Simulation summary

formula; theory; r_Ru–N (new bond in product 1) [Å]; MBO(Ru–N) for the new bond in the first product; q_Ru (Hirshfeld, product 1) [e]; new H–Cl bond length in the second product [Å]; Mayer bond order between the newly bonded H and Cl atoms in the second product
the gas-phase protolysis Ru(NH2)2Cl2 + NH3 → Ru(NH2)3Cl + HCl; ωB97X-D3(BJ); 1.85; 1.09; 0.61; 1.28; 0.99